First-principles data

Formula, Space group, Functional, Result
BiS2, C2/m, CHGNet 0.3.0+D3(BJ) (machine-learned potential), volume 22.2 Å³/atom
Pb3HgS4, Pmm2, PET-OMat-S (machine-learned potential), formation energy -0.39 eV/atom